At the transition-state theory on ωB97M-V//r2SCAN+rVV10 level, the reaction Hf(NO3)4 → Hf(NO3)3* + NO3* on amorphous Al2O3 with 7.2 OH per nm² (1.11 nm² cell, gas at 10 Pa) (remark: r2SCAN+rVV10 missed its lab check on sticking probabilities; a lower path may exist; includes a surface proton's move; one patch of a glass that a learned potential made; other bonds change too; the product can fall back, so it assumes a further step that takes 1 s; the slab has a lower form; with estimated vibrations) shows a common logarithm of the net per-site reaction rate in s⁻¹ at 150 °C, competition from other reactions ignored of -8.0, a common logarithm of the net per-site reaction rate in s⁻¹ at 250 °C, competition from other reactions ignored of -4.1, a common logarithm of the net per-site reaction rate in s⁻¹ at 350 °C, competition from other reactions ignored of -2.9 and a common logarithm of the net per-site reaction rate in s⁻¹ at 450 °C, competition from other reactions ignored of -3.0.
According to transition-state theory on r2SCAN+rVV10, the reaction Hf(NEtMe)4 → Hf(NEtMe)3* + NEtMe* (Hf(NEtMe)4 = tetrakis(ethylmethylamido)hafnium) at a full inhibitor layer of trimethoxy(propyl)silane (bound by Si(nPr)(OMe)3 → SiC6H15O3* + ½ H2; 1.9 per nm²) on bare Ru(0001) surface (1.57 nm² cell, gas at 10 Pa) (remark: not checked against measurements; the inhibitors move aside, over an unknown barrier; with estimated vibrations) has a common logarithm of the net per-site reaction rate in s⁻¹ at 150 °C, competition from other reactions ignored of -25.1, a common logarithm of the net per-site reaction rate in s⁻¹ at 250 °C, competition from other reactions ignored of -21.6 and a common logarithm of the net per-site reaction rate in s⁻¹ at 350 °C, competition from other reactions ignored of -19.4.
At the transition-state theory on rev-vdW-DF2//r2SCAN+rVV10 level, the reaction O-H* + Ru(EtCp)(dmpd) → O-Ru(EtCp)* + Hdmpd (Ru(EtCp)(dmpd) = (2,4-dimethylpentadienyl)(ethylcyclopentadienyl)ruthenium) at a full inhibitor layer of bis(dimethylamino)dimethylsilane (bound by SiMe2(NMe2)2 + H* → SiC4H12N* + C2H7N; 2.1 per nm²) on non-crystalline SiO2 with 4.1 surface OH groups per square nanometer (1.45 nm² cell, gas at 10 Pa) (remark: not checked against measurements; one patch of a glass that a learned potential made; the slab has a lower form; with estimated vibrations) shows a common logarithm of the net per-site reaction rate in s⁻¹ at 150 °C, competition from other reactions ignored of -15.9, a common logarithm of the net per-site reaction rate in s⁻¹ at 250 °C, competition from other reactions ignored of -11.9 and a common logarithm of the net per-site reaction rate in s⁻¹ at 350 °C, competition from other reactions ignored of -9.1.
According to transition-state theory on optB88-vdW//r2SCAN+rVV10, the reaction [C5H7O2]* + Hf(NMe2)4 → NMe2* + [C5H7O2]Hf(NMe2)3* (Hf(NMe2)4 = tetrakis(dimethylamido)hafnium) at a full inhibitor layer of acetylacetone (enol) (bound by Hacac + OH* → C5H7O2* + H2O; 3.3 per nm²) on non-crystalline HfO2 with 6.7 surface OH groups per square nanometer (1.19 nm² cell, gas at 10 Pa) (remark: not checked against measurements; a product has no bond to the surface, and might desorb; from a constrained structure, not a true saddle; one patch of a glass that a learned potential made; with estimated vibrations) has a common logarithm of the net per-site reaction rate in s⁻¹ at 150 °C, competition from other reactions ignored of -20.8, a common logarithm of the net per-site reaction rate in s⁻¹ at 250 °C, competition from other reactions ignored of -18.1 and a common logarithm of the net per-site reaction rate in s⁻¹ at 350 °C, competition from other reactions ignored of -16.2.
At the transition-state theory on r2SCAN+rVV10 level, the reaction HfCp(NMe2)3 → C11H22HfN3* + H* (by C-H scission; HfCp(NMe2)3 = (cyclopentadienyl)tris(dimethylamido)hafnium) at a full inhibitor layer of ethanol (bound by EtOH → C2H5O* + ½ H2; 4.7 per nm²), less one molecule per cell, on bare Cu(111) surface (1.48 nm² cell, gas at 10 Pa) (remark: not checked against measurements; assumes that the H is carried off; the inhibitors move aside, over an unknown barrier; with estimated vibrations) shows a common logarithm of the net per-site reaction rate in s⁻¹ at 150 °C, competition from other reactions ignored of -6.1, a common logarithm of the net per-site reaction rate in s⁻¹ at 250 °C, competition from other reactions ignored of -5.5 and a common logarithm of the net per-site reaction rate in s⁻¹ at 350 °C, competition from other reactions ignored of -5.0.
According to transition-state theory on rev-vdW-DF2//r2SCAN+rVV10, the reaction O-H* + Mo(MeCp)(CO)2(NO) → O-Mo(CO)2(NO)* + MeCpH (Mo(MeCp)(CO)2(NO) = dicarbonyl(methylcyclopentadienyl)(nitrosyl)molybdenum) on hydroxylated monoclinic ZrO2(-111), with 4.5 bridging OH per nm² (1.33 nm² cell, gas at 10 Pa) (remark: this method missed its lab check on sticking probabilities; with estimated vibrations) has a common logarithm of the net per-site reaction rate in s⁻¹ at 150 °C, competition from other reactions ignored of -3.9, a common logarithm of the net per-site reaction rate in s⁻¹ at 250 °C, competition from other reactions ignored of -3.5, a common logarithm of the net per-site reaction rate in s⁻¹ at 350 °C, competition from other reactions ignored of -3.2 and a common logarithm of the net per-site reaction rate in s⁻¹ at 450 °C, competition from other reactions ignored of -3.0.
According to transition-state theory on HSE06-D3(BJ)//r2SCAN+rVV10, the reaction O-H* + HfCp(NMe2)3 → O-Hf(C5H5)(NMe2)2* + HNMe2 (HfCp(NMe2)3 = (cyclopentadienyl)tris(dimethylamido)hafnium) on non-crystalline TiO2 with 4.1 surface OH groups per square nanometer (1.46 nm² cell, gas at 10 Pa) (remark: r2SCAN+rVV10 missed its lab check on sticking probabilities; an upper limit; no saddle was found; one patch of a glass that a learned potential made; the adsorbed molecule has a nearly broken bond) has a common logarithm of the net per-site reaction rate in s⁻¹ at 150 °C, competition from other reactions ignored of 4.1, a common logarithm of the net per-site reaction rate in s⁻¹ at 250 °C, competition from other reactions ignored of 4.1, a common logarithm of the net per-site reaction rate in s⁻¹ at 350 °C, competition from other reactions ignored of 4.0 and a common logarithm of the net per-site reaction rate in s⁻¹ at 450 °C, competition from other reactions ignored of 4.0.
According to transition-state theory on HSE06-D3(BJ)//r2SCAN+rVV10, the reaction MoCp2H2 → MoH(C5H5)2* + H* (MoCp2H2 = bis(cyclopentadienyl)dihydridomolybdenum) on Cu2O(100) with 5.6 bridging OH per nm² (a model of copper's native oxide) (1.43 nm² cell, gas at 10 Pa) (remark: r2SCAN+rVV10 missed its lab check on sticking probabilities; a lower path may exist; the product can fall back, so it assumes a further step that takes 1 s) has a common logarithm of the net per-site reaction rate in s⁻¹ at 150 °C, competition from other reactions ignored of -13.1, a common logarithm of the net per-site reaction rate in s⁻¹ at 250 °C, competition from other reactions ignored of -10.6, a common logarithm of the net per-site reaction rate in s⁻¹ at 350 °C, competition from other reactions ignored of -9.1 and a common logarithm of the net per-site reaction rate in s⁻¹ at 450 °C, competition from other reactions ignored of -9.0.
According to transition-state theory on rev-vdW-DF2//r2SCAN+rVV10, the reaction AsH3 → AsH2* + H* (opening one of the surface's Si-Si bonds) on hydrogen-terminated silicon (110) surface with one H atom on each topmost Si (1.25 nm² cell, gas at 10 Pa) (remark: this method missed its lab check on sticking probabilities; the product can fall back, so it assumes a further step that takes 1 s; with estimated vibrations) has a common logarithm of the net per-site reaction rate in s⁻¹ at 150 °C, competition from other reactions ignored of -22.0, a common logarithm of the net per-site reaction rate in s⁻¹ at 250 °C, competition from other reactions ignored of -17.5, a common logarithm of the net per-site reaction rate in s⁻¹ at 350 °C, competition from other reactions ignored of -14.4 and a common logarithm of the net per-site reaction rate in s⁻¹ at 450 °C, competition from other reactions ignored of -13.4.
At the transition-state theory on ωB97M-V//r2SCAN+rVV10 level, the reaction [C2H3O2]* + Ru(EtCp)2 → EtCp* + [C2H3O2]Ru(EtCp) (Ru(EtCp)2 = bis(ethylcyclopentadienyl)ruthenium) at a full inhibitor layer of acetic acid (bound by AcOH + NH2* → C2H3O2* + NH3; 4.3 per nm²), less one molecule per cell, on a-Si3N4 with an areal density of 4.3 per nm² for NH2 and 4.3 per nm² for NH (1.16 nm² cell, gas at 10 Pa) (remark: not checked against measurements; from a constrained structure, not a true saddle; its edge-sharing tetrahedra may be unusually reactive; one patch of a glass that a learned potential made; the final products' energy is unknown; the slab has a lower form; with estimated vibrations) shows a common logarithm of the net per-site reaction rate in s⁻¹ at 150 °C, competition from other reactions ignored of -54.4, a common logarithm of the net per-site reaction rate in s⁻¹ at 250 °C, competition from other reactions ignored of -44.3 and a common logarithm of the net per-site reaction rate in s⁻¹ at 350 °C, competition from other reactions ignored of -37.4.
According to transition-state theory on r2SCAN+rVV10, the reaction Hf(MeCp)2Me(OMe) → Hf(MeCp)2(OMe)* + Me* (Hf(MeCp)2Me(OMe) = methoxo(methyl)bis(methylcyclopentadienyl)hafnium) at a full inhibitor layer of trimethoxy(propyl)silane (bound by Si(nPr)(OMe)3 → SiC5H13O2* + CH2O* + ½ H2; 2.0 per nm²) on bare W(110) (1.48 nm² cell, gas at 10 Pa) (remark: not checked against measurements; a product has no bond to the surface, and might desorb; an unconfirmed saddle; the inhibitors move aside, over an unknown barrier; the product can fall back, so it assumes a further step that takes 1 s; with estimated vibrations) has a common logarithm of the net per-site reaction rate in s⁻¹ at 150 °C, competition from other reactions ignored of -15.5, a common logarithm of the net per-site reaction rate in s⁻¹ at 250 °C, competition from other reactions ignored of -13.5 and a common logarithm of the net per-site reaction rate in s⁻¹ at 350 °C, competition from other reactions ignored of -13.0.
According to transition-state theory on rev-vdW-DF2//r2SCAN+rVV10, the reaction Ru(dmbd)(CO)3 → Ru(CO)3* + dmbd* (Ru(dmbd)(CO)3 = tricarbonyl(2,3-dimethylbutadiene)ruthenium) at a full inhibitor layer of acetic acid (bound by AcOH → C2H3O2* + ½ H2; 5.6 per nm²) on TiN (100), bare (1.78 nm² cell, gas at 10 Pa) (remark: not checked against measurements; from a constrained structure, not a true saddle; its electronic state is in doubt; the final products' energy is unknown; with estimated vibrations) has a common logarithm of the net per-site reaction rate in s⁻¹ at 150 °C, competition from other reactions ignored of -53.2, a common logarithm of the net per-site reaction rate in s⁻¹ at 250 °C, competition from other reactions ignored of -43.7 and a common logarithm of the net per-site reaction rate in s⁻¹ at 350 °C, competition from other reactions ignored of -37.2.
According to transition-state theory on HSE06-D3(BJ)//r2SCAN+rVV10, the reaction O-H* + Hf(NMe2)4 → O-Hf(NMe2)3* + HNMe2 (Hf(NMe2)4 = tetrakis(dimethylamido)hafnium) at a full inhibitor layer of butanethiol (bound by BuSH + OH* → C4H9S* + H2O; 3.1 per nm²) on non-crystalline Ta2O5 with 4.7 surface OH groups per square nanometer (1.27 nm² cell, gas at 10 Pa) (remark: not checked against measurements; from a constrained structure, not a true saddle; one patch of a glass that a learned potential made; the slab has a lower form; with estimated vibrations) has a common logarithm of the net per-site reaction rate in s⁻¹ at 150 °C, competition from other reactions ignored of -1.2, a common logarithm of the net per-site reaction rate in s⁻¹ at 250 °C, competition from other reactions ignored of -2.3 and a common logarithm of the net per-site reaction rate in s⁻¹ at 350 °C, competition from other reactions ignored of -3.0.
At the transition-state theory on r2SCAN+rVV10 level, the reaction C5H13O2Si* + H2O → C5H14O2Si + OH* at a full inhibitor layer of trimethoxy(propyl)silane (bound by Si(nPr)(OMe)3 → SiC5H13O2* + CH2O* + ½ H2; 2.0 per nm²) on bare Mo(110) surface (1.54 nm² cell, gas at 10 Pa) (remark: this method missed its lab check on layers' densities and losses; other bonds change too; the loss may only thin the layer; the saddle may be that of another motion) shows a common logarithm of the net per-site reaction rate in s⁻¹ at 150 °C, competition from other reactions ignored of -9.4, a common logarithm of the net per-site reaction rate in s⁻¹ at 250 °C, competition from other reactions ignored of -4.2, a common logarithm of the net per-site reaction rate in s⁻¹ at 350 °C, competition from other reactions ignored of -1.3 and a common logarithm of the net per-site reaction rate in s⁻¹ at 450 °C, competition from other reactions ignored of 0.7.